* melt-quenched amorphous InGaZnO$_4$ (quench rate 3 K/ps), O atom (bonded to 1 In, 2 Ga and 1 Zn at 1.90 to 2.39 Å), defect-free, melt-quenched sample 8: HSE06 on r2SCAN geometries (remark: such values missed their lab check; a learned potential made the glass) C_Q (e²qQ/h) of ¹⁷O -2.10 MHz